Relaxed structures from a DFT study of the aqueous cleavage of the B-O bond of B(OH)F-OSi(OH)3 (a cluster model of borosilicate glass) by H3PO4; 3 further explicit waters

They can include metastable forms and fragments. Learned potentials proposed many of the starting structures.

An intermediate (1 B, 1 F, 13 H, 12 O, 1 P and 1 Si atoms, singlet), relaxed in B3LYP-D4 in a continuum of water:
29
pbc="F F F"
O 0.156 -2.415 2.74
Si -0.43 -1.32 1.703
O -0.817 -0.019 2.577
O -1.6 -1.954 0.783
O 0.764 -0.829 0.59
B 1.92 0.193 0.768
O 2.783 -0.02 -0.332
F 2.485 -0.077 2.029
O 0.411 3.808 0.418
P 0.178 2.27 0.134
O -1.153 1.88 0.691
O 0.316 2.094 -1.402
O 1.359 1.554 0.849
O -0.816 0.173 -2.545
O -2.73 0.063 -0.602
O 0.739 -1.98 -1.672
H 0.311 -3.329 2.459
H -1.024 0.79 2.043
H -2.116 -1.314 0.222
H 0.772 -1.305 -0.331
H 1.267 4.166 0.123
H 3.307 0.766 -0.538
H 0.344 -2.868 -1.659
H -0.276 -0.628 -2.369
H -1.624 0.055 -1.99
H -2.321 0.837 -0.143
H -3.685 0.225 -0.63
H 1.631 -2.088 -2.042
H -0.15 1.273 -1.873

The reactants' complex (1 B, 1 F, 13 H, 12 O, 1 P and 1 Si atoms, singlet), relaxed in B3LYP-D4 in a continuum of water:
29
pbc="F F F"
O 0.853 -2.098 1.052
Si 1.198 -1.784 -0.495
O 0.004 -0.971 -1.273
O 1.472 -3.256 -1.144
O 2.524 -0.862 -0.692
B 3.329 0.18 -0.369
O 2.994 1.314 0.269
F 4.631 0.065 -0.741
O -1.962 2.251 0.117
P -0.457 2.337 -0.243
O 0.461 1.872 0.843
O -0.173 1.601 -1.601
O -0.322 3.87 -0.6
O -2.537 -1.725 -0.933
O -2.713 0.096 1.165
O -0.297 -0.151 2.457
H 0.446 -1.391 1.624
H -0.934 -1.298 -1.19
H 1.763 -3.315 -2.066
H 2.032 1.451 0.485
H -2.293 1.347 0.547
H -2.676 -2.664 -0.726
H 0.566 4.151 -0.884
H -0.066 0.599 -1.511
H -3.121 -1.54 -1.687
H -1.943 -0.118 1.744
H -2.707 -0.59 0.458
H 0.026 0.662 1.993
H -0.098 -0.034 3.399
